With r2SCAN on HSE06 geometries, we obtain for the B–vacancy complex (BGe–VSi) in zinc blende GeSi (an ordered alloy, charge 0, spin 1/2, about Cs symmetry, nucleus: Si with 4 Ge at 2.39 to 2.43 Å, 5.95 Å from the atom with the most spin, mean of 2 alike) (remark: the isotropic part lacks core polarization) an isotropic ²⁹Si hyperfine coupling a of -23.0 MHz and an axial ²⁹Si hyperfine coupling b (A∥ = a + 2b) of -4.15 MHz. With rev-vdW-DF2//r2SCAN+rVV10, we obtain for the reaction [C5H7O2]* + TiCl4 → Cl* + [C5H7O2]TiCl3 at a full inhibitor layer of acetylacetone (enol) (bound by Hacac + NH2* → C5H7O2* + NH3; 3.4 per nm²), less one molecule per cell, on amorphous Si₃N₄ with surface densities of 4.3 NH₂ and 4.3 NH per nm² (surface cell area 1.16 nm²) (remark: not checked against measurements; its edge-sharing tetrahedra may be unusually reactive; one patch of a glass that a learned potential made; the slab has a lower form) a transition-state energy (relative to the separated reactants) of 1.66 eV, an activation barrier (from the adsorbed state) of 2.60 eV, a reaction energy (from the separated reactants to the adsorbed products) of 0.12 eV and a reaction energy (from the separated reactants to the separated products) of -0.19 eV.